rhombohedral Hf3S4Se4W in R3m, #160 was studied in SevenNet-l3i5 (machine-learned potential), where its bulk modulus equals 39 GPa.

trigonal SSe5SiSn2 in P3m1, #156 (same cell size and shape as Sn2GeSSe5) was studied in rVV10, where its bulk modulus equals 33 GPa.

tetragonal HoIO4Sb2 in P4/mmm, #123 was studied in MACE-MPA-0 (machine-learned potential), where its bulk modulus equals 85 GPa.

Ca3YNP2 in Immm was studied in MACE-MPA-0 (machine-learned potential), where its bulk modulus equals 64 GPa.

tetragonal NiV7 in I4/mmm, #139 was studied in MACE-MPA-0 (machine-learned potential), where its bulk modulus equals 197 GPa.

Within PET-MAD-S 1.6 (machine-learned potential), monoclinic Cd4Ge3La4Si in C2, #5 is found to have a bulk modulus of 65 GPa.

Within EAM (force field), tetragonal MoPtTi2 in P4/mmm, #123 is found to have a bulk modulus of 172 GPa.

tetragonal cadmium orthosilicate in I4/mmm, #139 was studied in DFT (PBEsol), where its bulk modulus equals 195 GPa. In experiments on Cd2SiO4 (thenardite structure, Fddd), the bulk modulus is 119.5 GPa (high-pressure structure refinement).

monoclinic Br2ClHTl4 in P2/m, #10 was studied in DFT (r2SCAN), where its bulk modulus equals 18 GPa.

orthorhombic Mg5Sc3 in Cmmm, #65 was studied in hybrid DFT (HSE06), where its bulk modulus equals 48 GPa.

Within DFT (PBEsol), Ta2V in I4/mmm is found to have a bulk modulus of 202 GPa.

rhombohedral tantalum diselenide in R3m, #160 (under 6 GPa) was studied in vdW-DF-C09, where its bulk modulus equals 94 GPa. Experimentally, TaSe2 (phase not stated) at ambient pressure has a bulk modulus of 44 GPa.

Within PET-OMAD-S (machine-learned potential), monoclinic Cd2Mg2Se3Te in Pm, #6 is found to have a bulk modulus of 45 GPa.

Within MACE-MPA-0 (machine-learned potential), ReCoIn in I4mm is found to have a bulk modulus of 158 GPa.

Within PET-OMat-S (machine-learned potential), tetragonal FeNi3Pt4 in P4/mmm, #123 is found to have a bulk modulus of 180 GPa.

Within PET-MAD-S 1.6 (machine-learned potential), Pd3Cd in Pm-3m (on the lattice of Pd3In) is found to have a bulk modulus of 134 GPa.

hexagonal CuSiTi in P6_3/mmc, #194 was studied in DFT (r2SCAN), where its bulk modulus equals 158 GPa.

tetragonal MgO5Sr4 in I4/m, #87 was studied in MACE-MPA-0 (machine-learned potential), where its bulk modulus equals 86 GPa.

SrCuSe2 in P4/mmm was studied in DFT (PBEsol), where its bulk modulus equals 53 GPa.

rhombohedral HS2V in R3m, #160 was studied in r2SCAN+D3(BJ), where its bulk modulus equals 60 GPa.

PtAu15 in P-6m2 was studied in EAM (force field), where its bulk modulus equals 166 GPa.

Within DFT (PBEsol), ZrIrSi in Pnma (on the lattice of NbIrSi) is found to have a bulk modulus of 300 GPa.

Within SevenNet-0 (machine-learned potential), cubic Co7Cu in Fm-3m, #225 (same cell size and shape as Pd7Cu) is found to have a bulk modulus of 33 GPa.

Within hybrid DFT (HSE06), cubic Be3HgS4 in P-43m, #215 is found to have a bulk modulus of 87 GPa.

Within DFT (r2SCAN), tetragonal AuCrZr2 in P4/mmm, #123 (same cell size and shape as Zr2MoAu) is found to have a bulk modulus of 117 GPa.

Within DFT (PBEsol), cubic LaMn3O4 in Pm-3n, #223 is found to have a bulk modulus of 116 GPa.

Within rVV10, ZrHfSe2Te2 in P2/m is found to have a bulk modulus of 30 GPa.

orthorhombic silver sulphide in Cmcm, #63 was studied in hybrid DFT (HSE06) (remark: doubtful: it relaxed to a cell whose proportions differ from the given one's by over 8%), where its bulk modulus equals 24 GPa.

rhombohedral GeLiP in R3m, #160 was studied in PET-OMat-S (machine-learned potential), where its bulk modulus equals 35 GPa.

Within PET-OMat-S (machine-learned potential), tetragonal CdMoZr2 in P4/mmm, #123 is found to have a bulk modulus of 98 GPa.

Within PET-MAD-S 1.6 (machine-learned potential), monoclinic C2Mo3N2Ti5 in C2, #5 is found to have a bulk modulus of 194 GPa.

tetragonal Al5Co2Ta in I4/mmm, #139 was studied in hybrid DFT (HSE06), where its bulk modulus equals 162 GPa.